Calculated properties

## RbCaCdCl5 [C2/c, No. 15]
hybrid DFT (HSE06) results
calculated bandgap energy: 5.53 eV

## Pt3Sn [P6_3/mmc, No. 194]
DFT (r2SCAN) results
imaginary dielectric function ε2 (interband only) at 3 eV: 14
imaginary dielectric function ε2 (interband only) at 5 eV: 7.4